At the DD-RSH-CAM level, Pd_Ge in alpha-GeTe (remark: this charge state isn't settled) shows a nearest-neighbour Pd–Te distance, charge state -1 of 2.76 Å, a palladium displacement from the lattice site in the -1 charge state of 0.10 Å, a nearest-neighbour Pd–Te distance, charge state -2 of 2.80 Å and a palladium displacement from the lattice site in the -2 charge state of 0.12 Å.